{"compound": "tetragonal Li₃CuO₂", "space_group": "I-42d", "method": "r²SCAN", "volume [Å³/atom]": 8.8}
{"compound": "monoclinic Cs₄InGa₃Se₈", "space_group": "Cc", "method": "the study of doping limits (r²SCAN, against HSE06's band edges)", "n-type doping limit below the conduction-band bottom [eV]": 0.01}
{"compound": "Rb2KZr2I7", "space_group": "C2/c", "method": "r²SCAN+rVV10", "net moment [μB/atom]": 0.00}
{"compound": "Cd5Ga6O14", "space_group": "Cmc21", "method": "r²SCAN", "net moment [μB/atom]": 0.00}
{"compound": "monoclinic Zn₁₂As₇Te₂", "space_group": "C2/m", "system": "(110) facet", "method": "GGA-PBEsol", "surface energy [J/m2]": 0.46}
{"compound": "rhombohedral LiNdCo₂₆Ni₁₄InAl₃B₁₂", "space_group": "R3m", "method": "r²SCAN", "remark": "4f moments left out", "largest atomic moment [μB]": 1.60, "magnetisation [T]": 0.78, "size of the spin polarisation at Fermi level [%]": 37, "lead of parallel spins over the best other order [meV per magnetic atom]": 11}
{"compound": "orthorhombic PdPt₃Sc₄O₁₄", "space_group": "Pmna", "system": "neutral O vacancy, O-rich chemical potentials", "method": "r²SCAN", "defect formation energy [eV]": 2.34}
{"compound": "PbSb2O6-type SrSb₂O₆", "method": "r²SCAN", "shear modulus [GPa]": 50, "Young's modulus [GPa]": 130}
{"compound": "Sr2IrBe", "space_group": "R3m", "method": "r²SCAN", "shear modulus [GPa]": 12, "Young's modulus [GPa]": 31}
{"compound": "tetragonal PbMg₃₁Zn₈O₄₀", "space_group": "I4/m", "method": "HSE", "calculated band gap [eV]": 3.08}
{"compound": "monoclinic Os₂As₂TeSe", "space_group": "P2₁", "method": "r²SCAN+rVV10", "bulk modulus [GPa]": 155}
{"compound": "Cs2HfO3", "space_group": "Cmcm", "method": "r²SCAN+rVV10", "mean surface energy of the equilibrium shape [J/m²]": 0.55, "share of the equilibrium shape on its main form of face [%]": 42, "flatness of the equilibrium shape": 1.06, "elongation of the equilibrium shape": 1.65, "sphericity of the equilibrium shape": 0.91, "formation energy of a 5 nm particle [eV per atom]": -2.666}
{"compound": "hexagonal InRe₃N₆", "space_group": "P6₃22", "system": "temperature: 300", "method": "Boltzmann equation in r²SCAN", "mean lattice thermal conductivity at 300 K by the Boltzmann equation in r2SCAN [W/(m K)]": 27.37, "lattice thermal conductivity in its worst direction at 300 K by the Boltzmann equation in r2SCAN [W/(m K)]": 6.48, "ratio of the best direction's lattice thermal conductivity to the worst's at 300 K by the Boltzmann equation in r2SCAN": 5.84, "mean width of the phonons, as a share of their frequency, at 300 K by the Boltzmann equation in r2SCAN [%]": 0.60, "share of the lattice thermal conductivity that is tunnelling between modes at 300 K by the Boltzmann equation in r2SCAN [%]": 1.00}
{"compound": "monoclinic Ba₃Cd₄O₇", "space_group": "C2/m", "system": "(102) facet", "method": "r²SCAN", "surface energy [J/m2]": 0.74}
{"compound": "rhombohedral PbO", "space_group": "R-3", "method": "HSE", "calculated band gap [eV]": 3.27, "experiment": "PbO (litharge (α, tetragonal), P4/nmm): band gap 1.9 eV"}
{"compound": "tetragonal CdZnSn₂N₄", "space_group": "I-4", "method": "r²SCAN+rVV10", "shear modulus [GPa]": 57, "Young's modulus [GPa]": 151}
{"compound": "Zr4BN2", "space_group": "Cmcm", "system": "(131) surface", "method": "r²SCAN", "surface energy [J/m2]": 2.08}
{"compound": "hexagonal LiZr₂TaC₂S₂", "space_group": "P6₃mc", "method": "r²SCAN", "net moment [μB/atom]": 0.00}
{"compound": "monoclinic Ba₂Cd₃O₅", "space_group": "C2/m", "method": "r²SCAN", "density [g/cm³]": 7.01, "energy above competing phases [meV/atom]": 10, "cohesive energy [eV/atom]": 4.03}
{"compound": "orthorhombic LiMg₂Cd₂AlTe₆", "space_group": "C222", "system": "(101) facet", "method": "r²SCAN+rVV10", "semilocal ionisation energy [eV]": 5.87, "semilocal electron affinity [eV]": 3.54}
{"compound": "Zr3PS4", "space_group": "R-3m", "method": "GGA-PBEsol", "energy of formation [eV/atom]": -1.54}
{"compound": "rhombohedral ScIn₂GaO₆", "space_group": "R3", "system": "(0001) facet", "method": "r²SCAN", "surface energy [J/m2]": 1.31}
{"compound": "cubic Mg₄Co₇P₆", "space_group": "Im-3m", "system": "(111) facet", "method": "r²SCAN", "adsorption energy of whole CO2 in r2SCAN [eV]": -1.18}
{"compound": "BaLaPd4GeSi3", "space_group": "P4/nmm", "method": "r²SCAN", "bulk modulus [GPa]": 72}